A free-standing 2D crystal of BiSbSe$_{2}$Te (R3m) (3 layers thick) was studied in PBEsol+D3 (remark: doubtful), where its electron affinity equals 4.61 eV.